DFT results

Q: What does r²SCAN give for F at the (20-21)[1-210] symmetric tilt grain boundary in hcp Ru (most stable interstitial site, one solute atom per 0.72 nm²) (remark: this method missed its lab check)?
A: The impurity segregation energy with respect to the substitutional position in bulk Ru (negative = attractive) is -0.33 eV.